First-principles data

1. monoclinic Al₇BN₈ (Cm, No. 8), point defect C_N, ordered alloy, Wyckoff position 2a, neighbors: 1 B + 3 Al, mean distance 1.83 Å: r2SCAN meta-GGA shortest C–N bond length, q = +5 1.17 Å, off-center displacement of C (charge state +5) 2.52 Å